Y-Fe-In compound YFeIn (C2/m) by HSE06 hybrid DFT (remark: doubtful: it relaxed to a cell whose proportions differ from the given one's by over 8%) => computed E_gap 0.00 eV